DFT results

GaAl2Bi3 (space group Imm2), (010) surface, 20.2 Å film by r2SCAN+D4 (remark: doubtful: it includes the strain energy of another functional's geometry) -> specific surface energy 0.58 J/m²
cubic Cs2TaCl6 (space group Fm-3m) by DFT-PBE (remark: doubtful: the average over energy may be far from the value at the Fermi level itself, and can even change the other way) -> DOS within ~0.4 eV of EF 0.563 states/eV per atom